Q: What does r2SCAN+rVV10 give for Ba₄Sr₅Au₂ in P2/m?
A: The calculated E_gap is 0.00 eV.

Q: What does r2SCAN give for Ca₃BiO₆ in R-3?
A: The calculated E_gap is 0.00 eV.